DFT results

Calculations on RhCuAl4 in P3m1 with PET-OMAD-S (machine-learned potential) yield a C44 of 20.48 GPa, a Poisson's ratio from the Hill-averaged bulk and shear moduli of 0.359, a vL (polycrystal) of 5.240 km/s, a speed of sound (shear waves, polycrystal) of 2.458 km/s and a Debye temperature from elastic wave velocities of 337.0 K. With SevenNet-0 (machine-learned potential), we obtain for Ca3 In1 O1 in Pm3̄m a V/N of 23.1 Å3/atom. With DFT-LDA, we obtain for Pd2 Ta1 in I4/mmm (remark: without LO-TO splitting) a highest phonon wavenumber at q = 0 (without LO–TO splitting) of 222 cm⁻¹. With RPA@r2SCAN, we obtain for B4 Hf1 Zr1 in Pmmm (1:1 superlattice) a formation energy from the elements of -1.05 eV atom⁻¹. With PET-OMat-S+D3(BJ) (machine-learned potential), we obtain for Ac1 B1 Li2 S4 in I4̄2m a bulk elastic modulus of 71 GPa. Calculations on CrPd2Zn in Fmmm with DFT (PBEsol) yield a vL (polycrystal) of 5.036 km/s, a speed of sound (shear waves, polycrystal) of 2.600 km/s and a Debye temperature from elastic wave velocities of 360.1 K. With r2SCAN+D3(BJ), we obtain for Ca2 Pd2 Zn1 in C2/m a V/N of 20.7 Å3/atom. With rVV10, we obtain for CaGe3S4 in Pm (-2.4% biaxial strain in the (010) plane) a wavenumber of the lowest-lying optical phonon at the Brillouin zone centre (negative if imaginary) of 27.52 cm⁻¹. With DFT (PBEsol), we obtain for In2 Ni1 Pd3 in P3̄m1 an electronic density of states near the Fermi level (within about 0.2 eV) of 0.432 states/eV per atom, a C11 of 225.1 GPa, a C12 of 147.4 GPa, a C13 of 90.43 GPa, a C33 of 280.5 GPa and a C44 of 24.16 GPa. Calculations on Ca2Pd3Si in R-3m (+2% biaxial strain in the (11-20) plane, other dimensions held) with r2SCAN meta-GGA yield a theoretical band-gap energy of 0.00 eV. With r2SCAN meta-GGA, we obtain for orthorhombic SrCuO₂ ([010]–[001] shear strain: +2.4%) an average distance from each atom to its closest neighbor of 2.035 Å, a shortest Sr–neighbor distance in the first coordination shell of 2.483 Å and a largest Sr–ligand distance in the first coordination shell of 2.679 Å. With r2SCAN meta-GGA, we obtain for Ba1 Ga2 Ge2 in I4/mmm a ρλ product along [001] of 19.84 10⁻¹⁶ Ω m². With PET-MAD-S 1.6+D3(BJ) (machine-learned potential), we obtain for 1T-tin disulfide ([11̄00]–[0001] shear strain: +0.75%) a strain-induced change in total energy of 0.061 meV per atom and a tangential stress of 0.095 GPa. Calculations on Ge2 Si1 in I4̄m2 with DFT (PBEsol) yield a V/N of 21.7 Å3/atom. With HISS, we obtain for Mg3 S1 Te2 in Cc a theoretical min. direct gap of 3.559 eV. With DFT-LDA, we obtain for TlIn4Br3I2 in C2/m a directional harmonic mean hole mass ⟨1/mh*⟩⁻¹ of 0.260 m₀ and a mixing energy relative to Tl₅Br₃I₂ and In₅Br₃I₂ in the C2/m structure of 0.440 meV per atom.